{"formula": "carbon", "sg": "Fd-3m", "case": "under biaxial strain of +1% in the (111) plane, other dimensions fixed", "xc": "HSE06@PBE", "calculated E_g^dir [eV]": 6.774, "lab value": "unstrained C (diamond, Fd-3m): smallest direct gap 7.3 eV"}
{"formula": "In6AsSb5", "sg": "Pm", "xc": "DFT-PBEsol", "volume per atom [Å3/atom]": 33.5}
{"formula": "GaInN2", "sg": "P3m1", "case": "under biaxial strain of -2% in the (0001) plane", "xc": "GFN1-xTB (tight binding)", "volume per atom [Å3/atom]": 14.6}
{"formula": "TiZrSr2O6", "sg": "I4/m", "case": "under biaxial strain of -3% in the (110) plane", "xc": "DFT-PBEsol", "calculated band-gap energy [eV]": 2.62}
{"formula": "AlB3N4", "sg": "Imm2", "xc": "r²SCAN+D4", "volume per atom [Å3/atom]": 9.9}
{"formula": "Cu2SrO2", "sg": "I41/amd", "case": "under biaxial strain of +3% in the (001) plane", "xc": "rigid-ion Morse (force field)", "remark": "doubtful: it relaxed to a cell whose proportions differ from the given one's by over 8%", "volume per atom [Å3/atom]": 14.3}
{"formula": "Na6Cl5I", "sg": "Cmmm", "case": "under biaxial strain of +1% in the (001) plane", "xc": "DFT-PBEsol", "volume per atom [Å3/atom]": 24.3}
{"formula": "ScGe2SbTe5", "sg": "P3m1", "xc": "rev-vdW-DF2", "volume per atom [Å3/atom]": 29.2}